Computed values

We ran r2SCAN on CaFe₃Si₂ (space group P6₃/mmc) and found that its elastic constant (C11) is 224 GPa, its elastic constant (C12) is 93.2 GPa, its elastic constant (C13) is 29.3 GPa, its elastic constant (C33) is 151 GPa and its elastic constant (C44) is 52.2 GPa.

When Mg₂CoIn (space group Cmcm) is calculated with r2SCAN, the elastic constant (C44) is 26.3 GPa, the elastic constant (C55) is 40.5 GPa and the elastic constant (C66) is 45.6 GPa.

We ran r²SCAN+U on CoAlW₂O₈ (space group P1̄) and found that its elastic constant (C11) is 318 GPa, its elastic constant (C12) is 131 GPa, its elastic constant (C13) is 137 GPa, its elastic constant (C22) is 318 GPa, its elastic constant (C23) is 152 GPa and its elastic constant (C33) is 273 GPa.

When PtGe₂ (space group P1̄) is calculated with r2SCAN, the elastic constant (C45) is 6.1 GPa, the elastic constant (C46) is 13.0 GPa and the elastic constant (C56) is -8.4 GPa.

We ran r2SCAN on CsKC₂ (space group Pnma) and found that its elastic constant (C11) is 28.4 GPa, its elastic constant (C12) is 13.4 GPa, its elastic constant (C13) is 12.6 GPa, its elastic constant (C22) is 37.1 GPa, its elastic constant (C23) is 17.9 GPa and its elastic constant (C33) is 27.1 GPa.

When LaFeNi (space group Imma) is calculated with r2SCAN, the elastic constant (C11) is 143 GPa, the elastic constant (C12) is 62.1 GPa, the elastic constant (C13) is 75.9 GPa, the elastic constant (C22) is 132 GPa, the elastic constant (C23) is 48.8 GPa and the elastic constant (C33) is 134 GPa.

We ran r2SCAN on Ba₃RhO₆ (space group C2/m) and found that its elastic constant (C44) is 33.6 GPa, its elastic constant (C55) is 45.4 GPa, its elastic constant (C66) is 3.4 GPa, its elastic constant (C15) is 11.6 GPa, its elastic constant (C25) is -13.9 GPa and its elastic constant (C35) is -16.3 GPa.

We ran r2SCAN on Hf4ZrZn (space group P4/mmm) and found that its elastic constant (C11) is 176 GPa, its elastic constant (C12) is 51.4 GPa, its elastic constant (C13) is 87.1 GPa, its elastic constant (C33) is 132 GPa, its elastic constant (C44) is 72.8 GPa and its elastic constant (C66) is 32.8 GPa.

We ran r2SCAN on MgInGaS₄ (space group I4̄) and found that its elastic constant (C11) is 53.3 GPa, its elastic constant (C12) is 31.9 GPa, its elastic constant (C13) is 30.0 GPa, its elastic constant (C33) is 56.8 GPa, its elastic constant (C44) is 29.6 GPa and its elastic constant (C66) is 31.9 GPa.

We ran r2SCAN on TaIrZn (space group Cmcm) and found that its elastic constant (C44) is 63.5 GPa, its elastic constant (C55) is 113 GPa and its elastic constant (C66) is 95.5 GPa.

When La2ZnP (space group Cmcm) is calculated with r²SCAN+rVV10, the elastic constant (C11) is 89.9 GPa, the elastic constant (C12) is 31.7 GPa, the elastic constant (C13) is 61.0 GPa, the elastic constant (C22) is 91.0 GPa, the elastic constant (C23) is 38.4 GPa and the elastic constant (C33) is 99.1 GPa.

We ran r2SCAN on Pd₂NiSn (space group P4/mmm) and found that its elastic constant (C11) is 234 GPa, its elastic constant (C12) is 147 GPa, its elastic constant (C13) is 134 GPa, its elastic constant (C33) is 248 GPa, its elastic constant (C44) is 78.8 GPa and its elastic constant (C66) is 92.2 GPa.

We ran r2SCAN on Al₂CrS₄ (space group P1̄) and found that its elastic constant (C45) is -5.7 GPa, its elastic constant (C46) is 0.0 GPa and its elastic constant (C56) is -3.3 GPa.

We ran r2SCAN on Sr₂Cu₃O₅ (space group Cmmm) and found that its elastic constant (C44) is 23.9 GPa, its elastic constant (C55) is 41.9 GPa and its elastic constant (C66) is 109 GPa.

When B2 OsSi is calculated with r2SCAN, the elastic constant (C11) is 631 GPa, the elastic constant (C12) is 164 GPa and the elastic constant (C44) is 107 GPa.

When La8In2Bi (space group C2/m) is calculated with r2SCAN, the elastic constant (C11) is 69.7 GPa, the elastic constant (C12) is 31.1 GPa, the elastic constant (C13) is 23.2 GPa, the elastic constant (C22) is 50.3 GPa, the elastic constant (C23) is 19.2 GPa and the elastic constant (C33) is 69.9 GPa.

We ran r2SCAN on Ta₆W₅Ru (space group Immm) and found that its elastic constant (C44) is 89.6 GPa, its elastic constant (C55) is 124 GPa and its elastic constant (C66) is 90.4 GPa.

When Ta₃Rh₃Pd₂ (space group Pmmm) is calculated with r2SCAN, the elastic constant (C44) is 139 GPa, the elastic constant (C55) is 128 GPa and the elastic constant (C66) is 137 GPa.

We ran r2SCAN on SrCa₂Mg₂Ga₂ (space group R3̄m) and found that its elastic constant (C11) is 74.3 GPa, its elastic constant (C12) is 18.9 GPa, its elastic constant (C13) is 14.5 GPa, its elastic constant (C33) is 42.8 GPa, its elastic constant (C44) is 24.3 GPa and its elastic constant (C14) is -3.9 GPa.

When C₂₁H₁₉P (space group P1) is calculated with r²SCAN+rVV10, the elastic constant (C45) is -0.7 GPa, the elastic constant (C46) is 1.0 GPa and the elastic constant (C56) is 0.0 GPa.

When ScHfPt4Al2 (space group P-6m2) is calculated with r2SCAN, the elastic constant (C11) is 270 GPa, the elastic constant (C12) is 156 GPa, the elastic constant (C13) is 122 GPa, the elastic constant (C33) is 276 GPa and the elastic constant (C44) is 59.1 GPa.

We ran r²SCAN+rVV10 on AlCrS₃ (space group Cmc2₁) and found that its elastic constant (C44) is 8.3 GPa, its elastic constant (C55) is 47.7 GPa and its elastic constant (C66) is 15.5 GPa.

When Sc₂HfS₄ (space group Cmmm) is calculated with r2SCAN, the elastic constant (C44) is 46.0 GPa, the elastic constant (C55) is 70.0 GPa and the elastic constant (C66) is 41.5 GPa.

When MoNi3 (space group Pmmn) is calculated with r2SCAN, the elastic constant (C11) is 442 GPa, the elastic constant (C12) is 145 GPa, the elastic constant (C13) is 162 GPa, the elastic constant (C22) is 444 GPa, the elastic constant (C23) is 190 GPa and the elastic constant (C33) is 422 GPa.